| Crystal | Symmetry | Theory | Remark | Highest zone-center phonon [cm⁻¹] |
|---|---|---|---|---|
| AuSbAsBr | R3m, no. 160 | PET-MAD-S 1.6 (machine-learned potential) | without LO-TO splitting | 187 |
| CsCl-type TiRu | - | DFT-PBE | without LO-TO splitting | 220 |
| GeBiSbSe$_4$ | I$\bar{4}$m2, no. 119 | PET-OMat-S (machine-learned potential) | without LO-TO splitting | 131 |
| Fe$_4$B$_3$ | C2/c, no. 15 | SevenNet-0 (machine-learned potential) | without LO-TO splitting | 752 |